Calculated properties

Al3Sb3Y10 in P-62m, no. 189 | r2SCAN | magnetisation 0.023 T | spin polarisation at Fermi level -17 %
Mg2S8TiY3 in R-3m, no. 166 | r2SCAN | magnetisation 0.035 T
Hf4MnO24P6 in R-3, no. 148 | r²SCAN+U | magnetisation 0.12 T
C22H16CuN10O6 in P-1, no. 2 | r²SCAN+rVV10 | magnetisation 0.022 T
Ni2Cu3 in R-3m | r2SCAN | magnetisation 0.15 T | spin polarisation at Fermi level -30 %
FeO15P5 in P21/m, no. 11 | r²SCAN+U+rVV10 | magnetisation 0.28 T
Cl7Cs3Nb in P4/mbm, no. 127 | r²SCAN+rVV10 | magnetisation 0.032 T
Se4Ta3Te2 in P-6m2, no. 187 | r²SCAN+rVV10 | magnetisation 0.12 T | spin polarisation at Fermi level -28 %
Fe4ScTi in F-43m, no. 216 | r2SCAN | magnetisation 0.95 T | spin polarisation at Fermi level -24 %
Sc3TiZr in Amm2, no. 38 | r2SCAN | magnetisation 0.015 T | spin polarisation at Fermi level 41 %
Zr3MoMn8 in P1 | r2SCAN | magnetisation 0.30 T | spin polarisation at Fermi level -13 %
Gd2PtBr2 in R-3m | r²SCAN+rVV10 | magnetisation 1.26 T | spin polarisation at Fermi level -41 %
Li2TlCeBr6 in R3 | r²SCAN+U | magnetisation 0.038 T
Na5Os3O12 in P31m | r2SCAN | magnetisation 0.047 T | spin polarisation at Fermi level -100 %
Cr2InNa3Se6 in C2/m, no. 12 | r2SCAN | magnetisation 0.27 T
AmFrSe3Zn in Cmcm, no. 63 | r²SCAN+rVV10 | magnetisation 0.37 T | spin polarisation at Fermi level 100 %
AsLiOPu in P4/nmm, no. 129 | r2SCAN | magnetisation 0.70 T | spin polarisation at Fermi level 74 %
I6PuRbSn in P312, no. 149 | r²SCAN+U | magnetisation 0.13 T
CoPt6Rh2 in Fmmm, no. 69 | r2SCAN | magnetisation 0.51 T | spin polarisation at Fermi level -6 %
Br8LiMn3 in R-3m, no. 166 | r²SCAN+U+rVV10 | magnetisation 0.53 T | spin polarisation at Fermi level 100 %
Mn3S2Sn2 in R-3m, no. 166 | r2SCAN | magnetisation 0.87 T | spin polarisation at Fermi level -50 %
Br9Cr2K3Na in P-3m1, no. 164 | r²SCAN+U+rVV10 | magnetisation 0.19 T
Ti2W in I4/mmm, no. 139 | r2SCAN | magnetisation 0.25 T | spin polarisation at Fermi level 20 %
Cr2F12Zn in P-1, no. 2 | r²SCAN+U+rVV10 | magnetisation 0.13 T
Co2(OH)3Cl in C2/m | r²SCAN+U | magnetisation 0.36 T
Fe3RhSb8 in P2/m, no. 10 | r2SCAN | magnetisation 0.054 T | spin polarisation at Fermi level 14 %
Ge4IrLa2Ni3 in P-4m2, no. 115 | r2SCAN | magnetisation 0.038 T | spin polarisation at Fermi level 12 %
InY3 in P63/mmc, no. 194 | r2SCAN | magnetisation 0.18 T | spin polarisation at Fermi level 63 %
CoFe4Rh in C2/m, no. 12 | r2SCAN | magnetisation 2.30 T | spin polarisation at Fermi level -46 %
I6In2KPu in R3, no. 146 | r²SCAN+rVV10 | magnetisation 0.13 T
Co6Ge5 in C2/m, no. 12 | r2SCAN | magnetisation 0.23 T | spin polarisation at Fermi level -8 %
F6FeNiRb in P312, no. 149 | r²SCAN+U | magnetisation 0.24 T